Computed values

Y-substituted wurtzite AlN (8.33% cation-site substitution), no applied stress, one SQS realization with cell contents Al44Y4N48 / r2SCAN+rVV10 / mean Born effective charge of Al (perpendicular to c) 2.55 e / mean Born effective charge of Al (along c) 2.70 e / mean Born effective charge of Y (perpendicular to c) 3.20 e / mean Born effective charge of Y (along c) 3.35 e / mean Born effective charge of N (perpendicular to c) -2.61 e / mean Born effective charge of N (along c) -2.76 e